formula & symmetry & functional & G-modulus [GPa] & Young's modulus E [GPa] \\
\hline
Rb3GaSe3 & C2/m, monoclinic & r²SCAN+rVV10 & 7 & 19 \\
harmunite (CaFe2O4) & - & r²SCAN+U+rVV10 & 99 & 251 \\